DFT results

Compound, Case, Method, Remark, top harmonic frequency among the H vibrations [cm⁻¹], QTAIM charge of H [e]
an O vacancy holding one H in amorphous In-Mg oxide (In:Mg = 5:1), "charge +1, with H bonded to In at 1.84 Å, In at 2.08 Å, and 2.72 Å from the nearest O", DFT (r2SCAN), a learned potential made the glass; this method's wavenumbers just missed their lab check, 1445, -0.47